First-principles data

Crystal; Space group; Case; Theory; Remark; Result
Ta2V3Sn; P63/mmc; neutral Ta-on-Sn antisite, 36-atom cell; r²SCAN; -; density of states within about 0.4 eV of the Fermi level 0.960 states/eV per atom
Mo4P3As5; Cm, #8; -; r²SCAN; -; density of states within about 0.4 eV of the Fermi level 0.317 states/eV per atom
Mg3ScPt12; P4/mmm; neutral Mg-on-Pt antisite (site 3 of 5), 32-atom cell; r2SCAN+SOC; -; density of states within about 0.4 eV of the Fermi level 0.678 states/eV per atom
L12 PdCu3; -; Lu_Pd, 1-in-8 replacement; r²SCAN; -; density of states within about 0.4 eV of the Fermi level 0.335 states/eV per atom
UNCl; P4/nmm; O substituting for N, 1 in 8; GGA-PBEsol; doubtful; "density of states within about 0.4 eV of the Fermi level 1.664 states/eV per atom; spin polarisation near the Fermi level 94.71 %"
Ca3LaNi8; R3m; neutral Ca vacancy (next to 1 Ca, 3 La and 12 Ni), 36-atom cell; LDA; -; density of states within about 0.4 eV of the Fermi level 0.845 states/eV per atom
Sc4PTeS2; Imma, #74; -; SOGGA; -; density of states within about 0.4 eV of the Fermi level 0.500 states/eV per atom
Pd; Fm-3m, #225; -; AM05; -; density of states within about 0.4 eV of the Fermi level 1.810 states/eV per atom